Simulation summary

ordered Si0.5Ge0.25Sn0.25 in P3m1, neutral tin-on-germanium antisite (Sn_{Ge}) (next to 1 Si and 3 Sn), 36-atom cell, μi = μi(pure element) by DFT (LDA) (remark: doubtful: it includes the strain energy of another functional's geometry) -> defect formation enthalpy ΔHf 0.42 eV
Sn3AuPd12 in P4/mmm, neutral tin-site vacancy (V_{Sn}) (site 1 of 2), 32-atom cell, μi = μi(pure element) by rMS-RPBEl (remark: doubtful: it includes the strain energy of another functional's geometry) -> defect formation enthalpy ΔHf 3.66 eV
Al2Au3 in R-3m, neutral interstitial gold (Au_{i}), Au-rich limit, 35-atom supercell by optB88-vdW (remark: doubtful: it includes the strain energy of another functional's geometry) -> defect formation enthalpy ΔHf 2.40 eV
GaZn7Ca2 in P-4m2, neutral zinc-site vacancy (V_{Zn}) (site 1 of 5), 30-atom cell, μi = μi(pure element) by PET-MAD-S 1.6 (machine-learned potential) -> defect formation enthalpy ΔHf 0.74 eV